Computed values

According to HSE06, YLuTa2O8 in C2 has a mean distance from Y to its 8 nearest neighbours of 2.354 Å and a mean distance from Lu to its 8 nearest neighbours of 2.337 Å.
According to r2SCAN, YScBi2O8 in P2 has a mean distance from Y to its 8 nearest neighbours of 2.462 Å and a mean distance from Sc to its 8 nearest neighbours of 2.414 Å.